DFT results

r2SCAN run on F-43m GaP host with carbon incorporated at 3.12% of the gallium lattice positions (7.7×10²⁰ cm⁻³), neutral dopants arranged periodically, fixed undoped r2SCAN cell, without spin-orbit interaction (remark: not checked against measurements) finished: doping-induced energy shift of the bottom level of the split CB edge manifold = -0.622 eV, spectral weight of the lowest level of the split conduction band edge = 8 %, E(2nd-lowest split CBM level, doped) − E_CBM(undoped) = -0.085 eV, spectral weight (split conduction band edge, 2nd-lowest level) = 52 %, doping-induced shift of the third-lowest sublevel of the split conduction band edge = 0.106 eV, weight of the third-lowest level split from the CBM = 32 %
LAK on r²SCAN geometries run on diamond (Fd-3m) with Bi_C defects at a concentration of 2.8×10²¹ cm⁻³ (site fraction 1.56%), neutral dopants arranged periodically, fixed undoped r2SCAN cell, without spin-orbit interaction (remark: not checked against measurements; its carriers are neither clearly free nor bound; the conduction band edge is ill-defined) finished: doping-induced energy shift of the bottom level of the split CB edge manifold = -0.270 eV, spectral weight of the lowest level of the split conduction band edge = 39 %, E(2nd-lowest split CBM level, doped) − E_CBM(undoped) = -0.190 eV, spectral weight (split conduction band edge, 2nd-lowest level) = 44 %, doping-induced shift of the third-lowest sublevel of the split conduction band edge = 0.321 eV, weight of the third-lowest level split from the CBM = 7 %
TASK on r²SCAN geometries run on GaAlAs2 (P-4m2) with Se on 6.25% of the As sites (1.4×10²¹ cm⁻³), ordered alloy, periodic array of neutral dopants, at the undoped r2SCAN lattice, no spin-orbit coupling (remark: not checked against measurements) finished: doping-induced energy shift of the bottom level of the split CB edge manifold = -0.188 eV, spectral weight of the lowest level of the split conduction band edge = 49 %, E(2nd-lowest split CBM level, doped) − E_CBM(undoped) = -0.079 eV, spectral weight (split conduction band edge, 2nd-lowest level) = 50 %
TASK on r²SCAN geometries run on diamond (Fd-3m) with Te on 1.56% of the C sites (2.8×10²¹ cm⁻³), periodic array of neutral dopants, at the undoped r2SCAN lattice, site symmetry 3m, no spin-orbit coupling (remark: not checked against measurements; another form is close in energy, and other methods may prefer it; the conduction band edge is ill-defined) finished: doping-induced energy shift of the bottom level of the split CB edge manifold = -0.881 eV, spectral weight of the lowest level of the split conduction band edge = 31 %, E(2nd-lowest split CBM level, doped) − E_CBM(undoped) = -0.158 eV, spectral weight (split conduction band edge, 2nd-lowest level) = 47 %, doping-induced shift of the third-lowest sublevel of the split conduction band edge = 0.250 eV, weight of the third-lowest level split from the CBM = 14 %
r²SCAN on r²SCAN+rVV10 geometries run on As_S-doped HfS2 (P-3m1) at 2.08% site fraction, 6.2×10²⁰ As/cm³, non-SOC calculation, bulk layered phase, ordered array of charge-neutral dopants, undoped lattice constants from r2SCAN+rVV10 (remark: not checked against measurements) finished: doping-induced shift ΔE of the lowest sublevel of the split CB edge for minority-spin electrons = -0.005 eV, spectral wt. (lowest CB-edge sublevel, minority spin) = 86 %, doping-induced conduction-band-edge shift ΔEc for the second-lowest split component (minority spin) = 0.192 eV, minority-spin spectral weight of the second-lowest CBM sublevel = 9 %
HSE06 on r²SCAN+rVV10 geometries run on 2H-MoS2 (P63/mmc) with 6.25% of the S atoms replaced by Cl (2.3×10²¹ cm⁻³), layered bulk, q = 0 dopants in a periodic supercell, cell fixed at the host r2SCAN+rVV10 lattice, dopant site 3m, spin-orbit coupling not included (remark: not checked against measurements; another form is close in energy, and other methods may prefer it; the conduction band edge is ill-defined) finished: energy change from undoped to doped crystal for the lowest majority-spin sublevel of the conduction band minimum = -0.974 eV, spectral weight carried by the lowest component of the split majority-spin conduction band edge = 12 %, change in energy on doping of the second-lowest component of the split majority-spin conduction band edge = -0.218 eV, spectral weight of the second-lowest level into which the conduction band edge splits, majority spin = 37 %, doping-induced energy shift of the 3rd-lowest sublevel of the split conduction band edge, majority spin = -0.176 eV, majority-spin spectral weight of the third-lowest split conduction-band-edge level = 18 %
LAK on r²SCAN geometries run on BP (F-43m) with Mg on 3.12% of the B sites (1.3×10²¹ cm⁻³), periodic array of neutral dopants, at the undoped r2SCAN lattice, no spin-orbit coupling (remark: not checked against measurements; its carriers are neither clearly free nor bound) finished: doping-induced energy shift of the bottom level of the split CB edge manifold = 0.072 eV, spectral weight of the lowest level of the split conduction band edge = 84 %, E(2nd-lowest split CBM level, doped) − E_CBM(undoped) = 0.216 eV, spectral weight (split conduction band edge, 2nd-lowest level) = 9 %
TASK on r²SCAN+rVV10 geometries run on N-doped 2H-MoTe2 (P63/mmc) with 1% of Te sites substituted (2.6×10²⁰ cm⁻³), non-SOC calculation, bulk layered phase, ordered array of charge-neutral dopants, undoped lattice constants from r2SCAN+rVV10 (remark: not checked against measurements; its carriers are neither clearly free nor bound) finished: energy change from undoped to doped crystal for the lowest majority-spin sublevel of the conduction band minimum = -0.029 eV, spectral weight carried by the lowest component of the split majority-spin conduction band edge = 32 %, change in energy on doping of the second-lowest component of the split majority-spin conduction band edge = 0.027 eV, spectral weight of the second-lowest level into which the conduction band edge splits, majority spin = 46 %, doping-induced energy shift of the 3rd-lowest sublevel of the split conduction band edge, majority spin = 0.121 eV, majority-spin spectral weight of the third-lowest split conduction-band-edge level = 14 %